We ran r²SCAN+SOC on a neutral sulfur-site vacancy (site 2 of 2) in ordered ScSe0.25S0.75 in No. 194 (48-atom cell) and found that its N(E) within ~0.4 eV of EF is 0.482 states/eV per atom.

We ran DFT (PBEsol) on LiH3Si2O6 in Fdd2 and found that its mean electronic dielectric constant ε∞ is 2.504 and its n∞ (orientational average) is 1.582.